Calculated properties

Ga₂BiSbO₈ (Immm, orthorhombic) / r2SCAN / E_f -1.57 eV atom⁻¹
PtCu₂Ga (P4/mmm, tetragonal) / LDA (remark: doubtful: differences from other cells or methods may come from unequal k-meshes, smearings or other settings; without LO-TO splitting) / highest Γ-point phonon frequency 240 1/cm
Ga₂Al₂S₂Te₃Se (P1, triclinic) / PBEsol / average high-frequency dielectric constant 7.702 / orientationally averaged refractive index in the long-wavelength limit 2.775
Cs₂HSeI (P2₁/m, monoclinic) / PBEsol / electron band mass 0.35 m_0